Calculated properties

Na2 O6 Ta1 V1 in R3; PET-MAD-S 1.6 (machine-learned potential); arithmetic mean of the Voigt and Reuss shear moduli: 39.81 GPa; isotropic Young's modulus in the Voigt–Reuss–Hill (VRH) scheme: 107.5 GPa; C11: 223.3 GPa; C12: 88.02 GPa; C13: 63.95 GPa; C33: 201.0 GPa
Al2 Cu4 Ga1 In1 O8 in P2/m; MACE-MPA-0+D3(BJ) (machine-learned potential); arithmetic mean of the Voigt and Reuss shear moduli: 55.83 GPa; isotropic Young's modulus in the Voigt–Reuss–Hill (VRH) scheme: 149.3 GPa; highest phonon frequency at q = 0 for the cell used in the calculation: 726.6 cm^-1; ΔE_mix vs. Pnnm Cu2InAlO4 and Pnnm Cu2GaAlO4: 17.13 meV/atom; VRH Poisson's ratio: 0.337; isotropic aggregate V_P: 6.324 km/s